At the DFT-r2SCAN level, a nickel-on-tin substitution (Ni_{Sn}) (10-fold site) in Pt₂Sn₃ (P6₃/mmc) (5.56% Ni) shows a mean density of states in a window of roughly ±0.4 eV centred on EF of 0.375 states/eV per atom.
According to DFT-r2SCAN, a neutral molybdenum vacancy defect (Vac_{Mo}) in Nb₃W₃Mo₂ (R-3m) (32-atom cell, from the pure elements) has a formation energy of 4.14 eV.
At the DFT-r2SCAN level, CsRbK₂Pd₂Te₄ (C2) shows a directionally averaged hole effective mass (harmonic mean) of 0.607 mₑ.
At the DFT-PBEsol level, Ag substituting for Al in NbRu2Al (Fm-3m) (12.5% Ag) shows a mean density of states in a window of roughly ±0.4 eV centred on EF of 0.386 states/eV per atom.
At the N12 level, a freestanding sheet of NbMo₂Se₄Te₂ (Cm) (1 layer) shows an E_vac − EF of 4.76 eV.
According to DFT-HSE06, a neutral molybdenum vacancy defect (Vac_{Mo}) in Zr₃MoRh₂ (P4/mmm) (24-atom cell) has a mean density of states in a window of roughly ±0.4 eV centred on EF of 0.554 states/eV per atom.
At the DFT-HSE06 level, neutral interstitial hafnium (Hfᵢ) in Hf₄GaAsN₂ (P-6m2) (32-atom cell, from the pure elements) (remark: doubtful: it includes the strain energy of another functional's geometry) shows a formation energy of 2.51 eV.
According to DFT-r2SCAN, Pb3Sn2Se5 (Immm) has a volume per atom of 28.6 A^3/atom.
According to r2SCAN+SOC, Nb₅Mo₄Ru (P4/mmm) (remark: doubtful: it includes the strain energy of another functional's geometry) has a ΔEf of -0.19 eV per atom.
At the optB88-vdW level, a bismuth-on-tin substitution (Bi_{Sn}) (site 2 of 4) in Sn₂S₃Te (Pm) (1 in 8) shows a mean density of states in a window of roughly ±0.4 eV centred on EF of 0.222 states/eV per atom.
According to PET-OMat-S (machine-learned potential), Ru₄FeIr₄ (I4/mmm) has a ΔEf of 0.00 eV per atom.
According to PET-MAD-S 1.6 (machine-learned potential), YGa₄ScN₆ (C2/m) has a ΔEf of -0.77 eV per atom.
According to MGGAC, the (010) facet of Ta₂W₄Mo (Cm) (11.2 Å film) has an E_vac − EF of 4.87 eV.
According to DFT (LDA), NiCu (C2/m) has a mean density of states in a window of roughly ±0.2 eV centred on EF of 1.042 states/eV per atom, a Fermi velocity averaged over the Fermi surface of 2.266 10⁵ m/s, a spin polarization near the Fermi level of -24.41 % and a maximum local spin moment of 0.159 μB.
At the DFT-PBEsol level, the (11-20) facet of Ba₂TlPCl₂ (P-6m2) (4.4 Å film) shows an ionisation energy of 2.90 eV.
At the r2SCAN+rVV10 level, PtVMoSe₆ (Cm) shows a volume per atom of 20.4 A^3/atom.